Calculated properties

| Crystal | Space group | Functional | Real permittivity ε′ at 633 nm | ε2 at 633 nm |
|---|---|---|---|---|
| rhombohedral intermetallic Ca2Y2Pd3 | R-3m | r²SCAN | -8.0 | 13 |
| tetragonal FeScBC | P4/nmm | r²SCAN | 3.2 | 17 |
| orthorhombic V4P2N | Pbam | r²SCAN | -1.1 | 26 |
| tetragonal yttrium titanium iridium germanide Y2TiIr4Ge3 | P-4m2 | r²SCAN | 9.0 | 15 |
| trigonal intermetallic YAgAu2Al2 | P-3m1 | r²SCAN | -9.3 | 12 |
| tetragonal yttrium molybdenum ruthenium boride Y2MoRu5B2 | P4/mbm | r²SCAN | 13 | 30 |
| tetragonal intermetallic KAu4In2 | I4/mcm | r²SCAN | -2.8 | 12 |
| AuZn3 | P63/mmc | r²SCAN | 14 | 22 |
| hexagonal hafnium zirconium bismuth arsenide HfZrBiAs | P63mc | r²SCAN | 7.1 | 17 |
| orthorhombic intermetallic Mo3Fe | Cmmm | r²SCAN | -3.8 | 32 |
| cubic yttrium magnesium oxide Y3MgO | Pm-3m | r²SCAN | 4.6 | 16 |
| tetragonal intermetallic Co3AuAl4 | P4/mmm | r²SCAN | 5.5 | 10 |
| tetragonal intermetallic Ba2Pd3AgGa4 | P-4m2 | r²SCAN | -12 | 15 |
| tetragonal nickel iridium indium boride NiIr2InB | P4/mmm | r²SCAN | 3.3 | 18 |
| Co2Al2Si | P-3m1 | r²SCAN | 1.8 | 12 |
| orthorhombic intermetallic La3Sn4 | Cmcm | r²SCAN | 3.5 | 21 |
| orthorhombic ordered RhGe0.5Si0.5 | Pmn21 | r²SCAN | 19 | 15 |
| BaSrPd | Imma | r²SCAN | -3.9 | 8.8 |
| orthorhombic intermetallic VCoNiPt | Pmmm | r²SCAN | -3.6 | 56 |
| monoclinic intermetallic Rh4Ir5Pt | C2/m | r²SCAN | -30 | 35 |
| Ti6Ru5Ir | Immm | r²SCAN | 22 | 37 |
| monoclinic magnesium palladium phosphide MgPd8P2 | C2/m | r²SCAN | -4.1 | 17 |
| cubic strontium ruthenium oxide Sr2Ru2O7 | Fd-3m | r²SCAN | 4.8 | 11 |
| monoclinic strontium lanthanum nitride SrLaN4 | C2 | r²SCAN | -3.6 | 0.93 |
| tetragonal intermetallic V2FePt | P4/mmm | r²SCAN | 0.20 | 35 |
| NbPd3Al2 | P4/mmm | r²SCAN | -6.7 | 11 |
| tetragonal intermetallic TaNiIrPt | I-4m2 | r²SCAN | 9.8 | 20 |
| Pt2NiAl | I4/mmm | r²SCAN | -0.86 | 25 |
| orthorhombic intermetallic Zr6AgIn5 | Cmmm | r²SCAN | 2.0 | 15 |
| hexagonal zirconium bismuth antimonide Zr10Bi3Sb3 | P-62m | r²SCAN | -1.3 | 18 |
| Ca3Ag3In8 | Immm | r²SCAN | -5.7 | 28 |
| tetragonal calcium palladium hydride Ca2PdH6 | I4/mmm | r²SCAN | -1.3 | 0.89 |